[HSE06] Zn on Hf's site near the interface of amorphous HfO2 on amorphous InGaZn4O7, 1.0 Å into the amorphous HfO2 from interface 1, at a site bonded to 5 O (remark: one site in one model; this method missed its lab check): 17O isotropic hyperfine interaction at the main spin-bearing atom, charge state -1 = -56.7 MHz